compound & space group & case & functional & min. optical phonon freq. at Γ (imag. as negative) [cm^-1] & one-third of the trace of the high-frequency dielectric tensor & long-wavelength index of refraction (isotropic average) \\
\hline
SnSi2O6 & C2/c & +1% biaxial strain in the (100) plane, other dimensions held & GGA-PBEsol & 119.5 & 3.096 & 1.760 \\